First-principles data

formula & system & method & remark & result \\
\hline
a-SiO$_2$ with a free-OH surface coverage of 1.4 groups/nm² & etch step (*O)2Si(OH)2 + H2O(g) → (*O)Si(OH)3 + *OH (H2O breaking the Si-O back bond, with a neighbouring group of the surface as the proton's relay; once the site has reacted with 1 H2O), at the Si that starts bonded to O at 1.61, O at 1.62, O at 1.63 and O at 1.63 Å, whose 1.63 Å bond breaks, 1.45 nm² cell & transition-state theory on r2SCAN+rVV10 & this method missed its lab check on barriers; one patch of a glass that a learned potential made; one site of one small amorphous model; the surface is metastable, as it has a lower form & decadic logarithm of the barrier-crossing frequency per vacant site in s⁻¹ from the gas at 1 Torr and 25 °C -30.4; decadic logarithm of the barrier-crossing frequency per vacant site in s⁻¹ from the gas at 1 Torr and 250 °C -16.5; decadic logarithm of the barrier-crossing frequency per vacant site in s⁻¹ from the gas at 1 Torr and 600 °C -9.1; log₁₀ of the surface reaction rate constant k (s⁻¹) from the adsorbed state at 25 °C -28.6; log₁₀ of the surface reaction rate constant k (s⁻¹) from the adsorbed state at 250 °C -10.8; log₁₀ of the surface reaction rate constant k (s⁻¹) from the adsorbed state at 600 °C -1.3 \\
I/Ge(100)-(2×1) with I-Ge-Ge-I dimers & etch step (*Ge)2(*GeI)GeI + HI(g) → (*Ge)2GeI2 + *GeHI (HI breaking the Ge-Ge dimer bond), 1.28 nm² cell & transition-state theory on r2SCAN+rVV10 & this method missed its lab check on barriers & decadic logarithm of the barrier-crossing frequency per vacant site in s⁻¹ from the gas at 1 Torr and 25 °C -33.2; decadic logarithm of the barrier-crossing frequency per vacant site in s⁻¹ from the gas at 1 Torr and 250 °C -17.7; decadic logarithm of the barrier-crossing frequency per vacant site in s⁻¹ from the gas at 1 Torr and 600 °C -9.3; log₁₀ of the surface reaction rate constant k (s⁻¹) from the adsorbed state at 25 °C -26.9; log₁₀ of the surface reaction rate constant k (s⁻¹) from the adsorbed state at 250 °C -10.2 \\
Cl/Si(100)-(2×1) with Cl-Si-Si-Cl dimers & etch step (*Si)2(*SiCl)CCl + HCl(g) → (*Si)2CHCl + *SiCl2 (HCl breaking the C-Si dimer bond; C in place of the reacting Si atom), 1.18 nm² cell & transition-state theory on RPBE//r2SCAN+rVV10 & r2SCAN+rVV10 missed its lab check on barriers; a lower path may exist & decadic logarithm of the barrier-crossing frequency per vacant site in s⁻¹ from the gas at 1 Torr and 25 °C -36.3; decadic logarithm of the barrier-crossing frequency per vacant site in s⁻¹ from the gas at 1 Torr and 250 °C -19.3; decadic logarithm of the barrier-crossing frequency per vacant site in s⁻¹ from the gas at 1 Torr and 600 °C -10.2 \\